formula & system & method & remark & result \\
\hline
dissociation of adsorbed AlH into adsorbed Al and H on Rh(111) & - & RPBE//rev-vdW-DF2 & an earlier saddle may be higher & activation barrier from the adsorbed reactant 0.25 eV \\
elementary step CH3CH2CH3* → CH3CHCH3* + H* at the N/Ti-terminated (100) surface of TiN & - & RPBE//rev-vdW-DF2 & the reactant is unbound in this method, so this means little & activation barrier from the adsorbed reactant 1.78 eV \\
decomposition of Al(N(CH3)2)2* to Al(N(CH3)2)* and N(CH3)2* on the Al/Ir-terminated (110) surface of IrAl & - & RPBE//rev-vdW-DF2 & - & activation barrier from the adsorbed reactant 0.82 eV \\
decomposition of adsorbed cyclo[CH(SiCl)CHCHCHCH] to surface-bound cyclopentadienyl and SiCl on the silicon-terminated (10-11) face of hexagonal MoSi2 & - & optB88-vdW//rev-vdW-DF2 & the same calculation in rev-vdW-DF2 missed its lab check & activation barrier from the adsorbed reactant 1.01 eV \\
the reaction cyclo[CH2CH2CHCHCH]* → CpH* + H* on Ni-terminated δ-Ni2Si(100) (axes b < a < c) & - & RPBE//rev-vdW-DF2 & - & activation barrier from the adsorbed reactant 0.24 eV \\
loss of one H atom from adsorbed CH3C(O)CHC(CH2)O to the Pt(111) surface, leaving CH2C(O)CHC(CH2)O* and H* & - & optB88-vdW//rev-vdW-DF2 & the same calculation in rev-vdW-DF2 missed its lab check & activation barrier from the adsorbed reactant 0.94 eV \\
the reaction CCC* → C2* + C* on Si-terminated TiSi(210) (axes b < c < a) & - & rev-vdW-DF2 & this method missed its lab check; the surface itself rearranges & activation barrier from the adsorbed reactant 2.01 eV \\
dissociation of Mo(HI)(NH)I3* into Mo(NH)I3* and HI* on Mo/N-terminated β-Mo2N(001) & - & RPBE//rev-vdW-DF2 & the program warned about an electronic state; only an estimate, as no saddle converged & activation barrier from the adsorbed reactant 0.04 eV \\
loss of one O atom from adsorbed RuO4 to the Ru(10-15) surface, leaving RuO3* and O* & - & RPBE//rev-vdW-DF2 & it probably has a faster way to split & activation barrier from the adsorbed reactant 0.09 eV; energy of the transition state relative to the gas-phase reactant -4.57 eV \\
CO2(a) → CO(a) + O(a) on the Ir(111) surface with a preadsorbed oxygen density of 5.8 atoms/nm² & in-plane cell area 1.03 nm² & r2SCAN+rVV10//rev-vdW-DF2 & the same calculation in rev-vdW-DF2 missed its lab check on clean surfaces' barriers; the barrier may be too high, as the path starts above the reactants' lowest state & activation barrier from the adsorbed reactant 0.88 eV; reverse activation barrier from the separately adsorbed products 1.32 eV; energy of the transition state relative to the gas-phase reactant 0.51 eV; energy of the transition state less that on the clean surface, both relative to the gas 0.35 eV \\
dissociation of adsorbed SiH into adsorbed H and Si on Mo(111) & - & RPBE//rev-vdW-DF2 & - & activation barrier from the adsorbed reactant 0.16 eV \\
Si(CH3)2(CHCH2)(ads) → Si(CH3)2(ads) + CH2CH(ads) on Cu(111) & - & r2SCAN+rVV10//rev-vdW-DF2 & the same calculation in rev-vdW-DF2 missed its lab check & activation barrier from the adsorbed reactant 0.89 eV \\
surface reaction CH2C_ads → CH2_ads + C_ads at the Si-terminated (110) surface of Mo5Si3 & - & RPBE//rev-vdW-DF2 & the barrier may be too low, as DFT didn't follow the whole path & activation barrier from the adsorbed reactant 1.79 eV \\
splitting of surface-bound CCCC into 2 surface-bound C2 fragments on aluminum-terminated Al3Ta(110) & - & rev-vdW-DF2 & this method missed its lab check & activation barrier from the adsorbed reactant 0.74 eV \\
C2H5* → CH3* + CH2* on the Ni/Si-terminated NiSi(010) surface (b < a < c) & - & optB88-vdW//rev-vdW-DF2 & the same calculation in rev-vdW-DF2 missed its lab check & activation barrier from the adsorbed reactant 2.17 eV \\
CHC* → CH* + C* on Al/Sc-terminated Al3Sc(111) & - & r2SCAN+rVV10//rev-vdW-DF2 & the same calculation in rev-vdW-DF2 missed its lab check & activation barrier from the adsorbed reactant 1.29 eV \\
the reaction TiCl2* → TiCl* + Cl* on Si/Ti-terminated C54-TiSi2(131) (axes a < b < c) & - & RPBE//rev-vdW-DF2 & the saddle has no imaginary mode on a rigid slab & activation barrier from the adsorbed reactant 1.19 eV \\
C2H5_ad → C2H4_ad + H_ad on RhSi(011) (MnP-type, Si-terminated, axes b < a < c) & - & rev-vdW-DF2 & this method missed its lab check & activation barrier from the adsorbed reactant 1.29 eV \\
the reaction AlH2(CH3)* → AlH2* + CH3* on Al-terminated θ-CuAl2(001) & - & optB88-vdW//rev-vdW-DF2 & the same calculation in rev-vdW-DF2 missed its lab check & activation barrier from the adsorbed reactant 0.57 eV; energy of the transition state relative to the gas-phase reactant -1.32 eV \\
loss of one H atom from adsorbed BH2 to the W(110) surface, leaving BH* and H* & - & RPBE//rev-vdW-DF2 & - & activation barrier from the adsorbed reactant 0.34 eV \\
*AlF3 → *AlF2 + *F on RuAl(100) (Al-terminated) & - & RPBE//rev-vdW-DF2 & - & activation barrier from the adsorbed reactant 1.15 eV; energy of the transition state relative to the gas-phase reactant -0.99 eV \\
*AlH2 → *AlH + *H on Al3Ti(110) (Al-terminated) & - & RPBE//rev-vdW-DF2 & - & activation barrier from the adsorbed reactant 0.40 eV \\
reaction Zr(MeCp)* → Zr(cyclo[C(CH2)CHCHCHCH])* + H* on Si-terminated ZrSi2(021) (axes c < a < b) & - & RPBE//rev-vdW-DF2 & the barrier may be too low, as DFT didn't follow the whole path & activation barrier from the adsorbed reactant 1.40 eV \\
the reaction SiHOC(CH3)(CHC(CH3)(O))* → acac* + SiH* on Si-terminated CoSi2(111) & acac: acetylacetonate & r2SCAN+rVV10//rev-vdW-DF2 & the same calculation in rev-vdW-DF2 missed its lab check; the barrier may be too low, as DFT didn't follow the whole path & activation barrier from the adsorbed reactant 1.31 eV \\
the reaction P2* → 2 P* on Si-terminated IrSi(011) (axes b < a < c) & - & r2SCAN+rVV10//rev-vdW-DF2 & the same calculation in rev-vdW-DF2 missed its lab check & activation barrier from the adsorbed reactant 0.79 eV \\
EtCp* → cyclo[C(CHCH3)CHCHCHCH]* + H* on Ni(111) & - & optB88-vdW//rev-vdW-DF2 & the same calculation in rev-vdW-DF2 missed its lab check & activation barrier from the adsorbed reactant 0.43 eV \\
the reaction AlCl2F* → AlCl2* + F* on Al/Ni-terminated NiAl(110) & - & r2SCAN+rVV10//rev-vdW-DF2 & the same calculation in rev-vdW-DF2 missed its lab check & activation barrier from the adsorbed reactant 0.75 eV; energy of the transition state relative to the gas-phase reactant -1.24 eV \\
elementary step Al(acac)(CH3CH(CH2)CH3)2* → Al(CH3CH(CH2)CH3)2* + acac* over CoAl(110) with mixed Al/Co termination & acac: acetylacetonate & RPBE//rev-vdW-DF2 & the program warned about an electronic state; DFT didn't follow the whole path; the reactant is unbound in this method, so this means little & activation barrier from the adsorbed reactant 1.07 eV \\